Calculations on a C-on-N substitution in ThNAt [P4/nmm] (1 of 8 replaced) with HSEsol yield a computed largest spacing between adjacent energy levels near the Fermi level of 2.705 eV, a computed occupied-unoccupied gap of 0.000 eV, a total magnetization of the cell of 1 μB and a largest single-site spin moment (m_max) of 0.500 μB. Calculations on KLi2AsBr6(11-20) surface [R-3] (6.7 Å thick) with PBEsol+D3 yield a computed energy gap of 2.7 eV. With SevenNet-0 (machine-learned potential), we obtain for Ti2NbWCo2 [I4/mmm] a ΔE_f of -0.3 eV/atom. Calculations on a (110) thin film of V3W6Cr2 (roughly 8 angstroms thick, using the ordered phase's crystallographic axes, outermost chromium atoms replaced by iron) with r²SCAN yield a net magnetic moment μ of 0.2 Bohr magnetons per atom. Calculations on Au2Ag7Sn3 [Amm2] with HISS (remark: doubtful) yield a density of states N(E) averaged over approximately E_F ± 0.4 eV of 0.258 states/eV per atom. With HSE06, we obtain for the (101) surface of NiAuSn4 [P4/mmm] (14.9 Å film) a vacuum work function of 4.3 eV. With r2SCAN+SOC, we obtain for the (11-20) surface of BaYPd2Ga2 [P-3m1] (9.0 Å film) a density of states N(E) averaged over approximately E_F ± 0.2 eV of 0.742 states/eV per atom. Calculations on Ta3Mo(110) surface [Fm-3m] (4.6 Å thick) with HSE06 yield a vacuum work function of 4.6 eV. Calculations on Ga3Al4P6As [Cm] with LC-ωPBE yield a computed largest spacing between adjacent energy levels near the Fermi level of 6.490 eV and a computed occupied-unoccupied gap of 6.490 eV. Calculations on Ga6Sn(100) surface [P4/nbm] (8.6 Å thick) with r²SCAN (remark: doubtful) yield a density of states N(E) averaged over approximately E_F ± 0.2 eV of 0.360 states/eV per atom. With PBE0, we obtain for BaNi2Sn2O7 [I4/mmm] (remark: not the ground state) a computed largest spacing between adjacent energy levels near the Fermi level of 3.154 eV, a computed occupied-unoccupied gap of 3.154 eV and a largest single-site spin moment (m_max) of 1.755 μB. Calculations on a neutral Ge monovacancy in BaAg2GeS4 [I222] (32-atom supercell) with HSE06 yield a computed largest spacing between adjacent energy levels near the Fermi level of 1.505 eV and a computed occupied-unoccupied gap of 0.000 eV. Experimentally, undoped BaAg2GeS4 (tetragonal, I-42m) has a band gap of 2.12 eV. Calculations on Cd2Hg4Se3S3 [P1] with r²SCAN yield a density of 6.816 g/cc, a ⟨d_NN⟩ of 2.583 Å, a unit cell dimension a of 7.401 Å, a b lattice parameter of 7.402 Å, a unit-cell edge length c of 7.409 Å and a mean nearest-neighbour (NN) distance of selenium for a coordination number of 4 of 2.665 Å. Calculations on Nb2MoZn(110) surface [P4/mmm] (4.6 Å thick) with optB86b-vdW yield a vacuum work function of 4.8 eV. With GGA-PBEsol, we obtain for Ga substituting for Al (next to 12 Ti) in Ti8Al3 [C2/m] (1 in 9) an energy of substitution of -0.3 eV. With HISS, we obtain for the (11-20) surface of ZnReF6 [R-3] (5.2 Å film) an ionization potential of 8.2 eV.